DFT results

| Crystal | Space group | Functional | avg. Im ε_inter for λ from 800 to 2500 nm |
|---|---|---|---|
| SrZnGa3 | I-4m2 | r²SCAN | 21 |
| monoclinic MoNiRu | P21/m, No. 11 | r²SCAN | 69 |
| hexagonal B4MgW | P6/mmm, No. 191 | r²SCAN | 32 |
| monoclinic AgPtSr | P21/c, No. 14 | r²SCAN | 26 |
| orthorhombic BiPd4 | Imma, No. 74 | r²SCAN | 52 |
| Ni6GeSi | P4/mmm | r²SCAN | 56 |
| orthorhombic LaRe2Si2 | Imma, No. 74 | r²SCAN | 20 |
| tetragonal Au2PdZn | I4/mmm, No. 139 | r²SCAN | 17 |
| orthorhombic GeRh2Sb | Pmn21, No. 31 | r²SCAN | 14 |
| tetragonal Au4InPd4 | I4/mmm, No. 139 | r²SCAN | 17 |
| tetragonal Al4Cu3GaY2 | P-4m2, No. 115 | r²SCAN | 25 |
| tetragonal Ir2Mg2Sr | I4/mmm, No. 139 | r²SCAN | 29 |
| Sr3Ca2Al9 | R-3m | r²SCAN | 38 |
| orthorhombic Cr3V | Immm, No. 71 | r²SCAN | 9.9 |
| monoclinic Sn2SrZn3 | C2/m, No. 12 | r²SCAN | 32 |
| monoclinic Ca2Pd6Sn | C2/m, No. 12 | r²SCAN | 46 |
| tetragonal Pd2RhZr | P4/mmm, No. 123 | r²SCAN | 16 |
| rhombohedral AgCSc3 | R-3c, No. 167 | r²SCAN | 18 |
| monoclinic GeIn2Te4Y | P2/m, No. 10 | r2SCAN+rVV10 | 12 |
| V4FeRh | P4/mmm | r²SCAN | 61 |
| tetragonal Au2Er | I4/mmm, No. 139 | r²SCAN | 11 |
| YZrTe4 | P2/m | r2SCAN+rVV10 | 8.0 |
| orthorhombic PtRu5Sc6 | Immm, No. 71 | r²SCAN | 13 |
| tetragonal Al4CoGe2La2 | I4/mmm, No. 139 | r²SCAN | 21 |
| orthorhombic Cu5Pt5Sr2 | Pmmm, No. 47 | r²SCAN | 24 |
| tetragonal MgSnY | I4/mmm, No. 139 | r²SCAN | 22 |
| orthorhombic Al3Au5Sr | Cmcm, No. 63 | r²SCAN | 46 |
| Sc5Ge2Bi2 | Cmce | r²SCAN | 21 |
| tetragonal AlAu2Pd5 | I4/mmm, No. 139 | r²SCAN | 54 |
| orthorhombic BaSi | Pnma, No. 62 | r²SCAN | 12 |
| hexagonal IrPtSi2Zn4 | P-6m2, No. 187 | r²SCAN | 11 |
| tetragonal Au2CaSi2 | I4/mmm, No. 139 | r²SCAN | 16 |